According to DFT (PBEsol), TiSiC2 [P3m1, #156] has a computed minimum direct band gap of 0.700 eV.